At the rev-vdW-DF2 level, the reaction AlH(CH3)2* + ScBr3* → AlH(CH3)2Br* + ScBr2* on the Al/Sc-terminated Al3Sc(111) surface (remark: the saddle is only one stage's, and another may be higher; DFT didn't follow the whole path) shows a Sc–Br distance in the transition state, breaking bond of 3.85 Å, an aluminum-bromine distance in the activated complex (bond being formed) of 2.42 Å, a magnitude of the imaginary frequency at the transition state in the rigid-slab approximation of 27 1/cm, a q_Bader(ads) at the TS of -0.79 e and a ZPVE correction to the forward barrier height of 0.02 eV.